Simulation summary

With r²SCAN, we obtain for HgAsP (space group No. 24) a computed VBM–CBM gap of 0.00 eV.